Calculations on rhombohedral K2Sn2O3 with DD-r²SCANH with spin-orbit coupling yield an excess of the least direct gap over the band gap by DD-r2SCANH of 0.00 eV.
With DD-r²SCANH with spin-orbit coupling, we obtain for Ag2CdSiS4 (space group I-42m) an excess of the least direct gap over the band gap by DD-r2SCANH of 0.13 eV.
With DD-r²SCANH with spin-orbit coupling, we obtain for AgZn2InTe4 (space group I-4) an excess of the least direct gap over the band gap by DD-r2SCANH of 0.00 eV.
Calculations on CaV2O6 (space group C2/m) with DD-r²SCANH yield an excess of the least direct gap over the band gap by DD-r2SCANH of 0.04 eV.
With DD-r²SCANH with spin-orbit coupling, we obtain for Ag2HgSiSe3S (space group P1) an excess of the least direct gap over the band gap by DD-r2SCANH of 0.11 eV.
With DD-r²SCANH with spin-orbit coupling, we obtain for stannite-type Cu2ZnSiTe4 an excess of the least direct gap over the band gap by DD-r2SCANH of 0.05 eV.
Calculations on orthorhombic LaScO3 (space group Pnma) with DD-r²SCANH with spin-orbit coupling yield an excess of the least direct gap over the band gap by DD-r2SCANH of 0.00 eV.
With DD-r²SCANH, we obtain for K2NiF4-type K2MgF4 an excess of the least direct gap over the band gap by DD-r2SCANH of 0.15 eV.